MACE-MPA-0+D3(BJ) (machine-learned potential) predicts that SiGe3C2O4 (space group C2) has an energy of formation of -1.0 eV per atom.
DFT-PBEsol gives TiNb$_2$Al$_8$ (space group C2/m) (remark: doubtful: it includes the strain energy of another functional's geometry) an energy of mixing from Nb3Al8 and Ti3Al8 in the C2/m structure of 4.635 meV/atom.
r2SCAN+rVV10 gives Cd substituting for Mg (site 1 of 2) in Mg3Zn2O5 (space group I4/mmm) (1 in 15) a calculated widest gap near the Fermi level of 2.725 eV and a calculated gap between filled and empty levels of 2.725 eV.
PBEsol+U gives the (1 0 0) surface of CrSnO$_4$ (space group Cmmm) (t$_{film}$ = 9.8 Å) a work function of 7.4 eV.
DFT-PBEsol gives the (11-20) surface of CdZnSeTe (space group P3m1) (t$_{film}$ = 8.5 Å) an ionization potential of 5.5 eV.
rev-vdW-DF2 predicts that a two-dimensional (2D) nanosheet of alpha-GeSe (space group Pnma) (number of layers: 1) has a cleavage energy of 0.5 J/m².
DFT-HSE06 predicts that the (0 0 1) surface of rock salt AgCl (t$_{film}$ = 16.8 Å) has a calculated smallest direct gap of 3.805 eV. In experiments on bulk AgCl (Fm-3m), the smallest direct gap is 5.15 eV.
WC gives the (0001) surface of rhombohedral Sb (space group R-3m) (11.0 Å film) a density of states within about 0.2 eV of the Fermi level of 0.069 states/eV per atom.
PET-OMAD-S (machine-learned potential) gives MgCd$_2$Zn$_3$S$_3$Se$_3$ (space group P31m) a shear modulus (Hill average) of 21.97 GPa, a Young's modulus (Hill average) of 58.65 GPa, a highest zone-centre vibration of the computed cell of 353.3 cm⁻¹ and an energy of mixing from MgZnSSe and CdZnSSe in the P3m1 structure of -1.424 meV/atom.
HSE06@PBE gives the (11-20) surface of ZnCdSe$_2$ (space group R3m) (t$_{film}$ = 4.1 Å) an electron affinity of 3.4 eV.
PET-OMat-S (machine-learned potential) predicts that the (001) surface of C49 TiSi2 (space group Cmcm) (3.6 Å film) has a surface energy of 1.6 J/m².
DFT-PBE predicts that a silicon dopant on an aluminum site (next to 4 As) in In$_3$Al$_2$As$_4$Sb (space group Cm) (substitution level 1/6) has a lattice constant a of 7.487 Å, a lattice constant b of 4.313 Å, a lattice constant c of 17.79 Å, a mean distance from the doped site to its 4 nearest neighbours of 2.538 Å and a change in volume per atom of 0.250 %.